Simulation summary

L21 InPd2Zr, (110) facet, 9.2 Å thick; MS-PBEl; workfunction: 3.9 eV
Au4Ag3Sn2 [C2/m], (110) surface, 7.7 Å film; DFT (PBEsol); workfunction: 4.6 eV
ScSb5Se6Te3, As substituting for Te (site 3 of 3) in a sheet, 1 in 9; SCAN+rVV10 (remark: doubtful); workfunction: 5.1 eV
GaMg3 [Pm-3m], (111) facet, 10.0 Å thick; r2SCAN+SOC; workfunction: 3.9 eV
IrMnSnTi [F-43m], (110) facet, 4.4 Å thick; HSE06 hybrid DFT (remark: doubtful); workfunction: 4.4 eV
AlCr4 [I4/m], (110) facet, 13.6 Å thick; DFT (PBEsol); workfunction: 4.0 eV
Pd2AuBi [Fm-3m], (110) surface, 9.3 Å film; HISS; workfunction: 4.7 eV
Al6CoGa2 [Immm], (110) facet, 13.5 Å thick; DFT-LDA; workfunction: 4.4 eV
In2LaY3, (110) film, thickness ≈ 9 Å, indexed as {10-10} in the underlying hexagonal cell, Al substituted for the outermost In; HSEsol; workfunction: 3.5 eV
Sr3Al2Sn4 [C2/m], (010) surface, 9.1 Å film; DFT (PBEsol); workfunction: 3.5 eV
CoPTi [Pnma], (001) facet, 13.5 Å thick; OFR2; workfunction: 3.7 eV
MnNbRuTi, (110) film, t ≈ 9 Å, outermost Mn atoms replaced with Re; rev-vdW-DF2; workfunction: 4.9 eV
CaMgAuIn, (110) film, about 12 Å thick (on the ordered crystal's own axes); HSE06 hybrid DFT; workfunction: 3.8 eV
NiPS [Pca2_1], (010) facet, 11.0 Å thick; r2SCAN meta-GGA; workfunction: 5.1 eV
La3N6Ti2 [I4/mmm], (101) facet, 7.7 Å thick; r2SCAN meta-GGA; workfunction: 4.1 eV
BaMg2Si2 [I4/mmm], (100) facet, 6.9 Å thick; MVS; workfunction: 3.5 eV
Co2SiZn [P4/mmm], (110) facet, 3.8 Å thick; DFT-LDA; workfunction: 5.0 eV
Al6Co5Ni [P2/m], (100) facet, 6.0 Å thick; r2SCAN+rVV10; workfunction: 5.0 eV
BaMg2Sn2 [P4/nmm], (100) facet, 4.9 Å thick; BEEF-vdW; workfunction: 3.4 eV
RuZr5 [P4/mmm], (110) facet, 6.9 Å thick; HSE06 hybrid DFT; workfunction: 3.8 eV
CoFeIP [Pmm2], sheet, 3-layer-thick film; rev-vdW-DF2 (remark: doubtful); workfunction: 3.3 eV
Ag3In [I4/mmm], (100) facet, 8.3 Å thick; DFT (PBEsol); workfunction: 4.4 eV
Ag2Al2La [I4/mmm], (100) facet, 4.5 Å thick; HSE12s; workfunction: 3.8 eV
HfN2Ti [R-3m], (11-20) facet, 7.7 Å thick; DFT (PBEsol); workfunction: 3.2 eV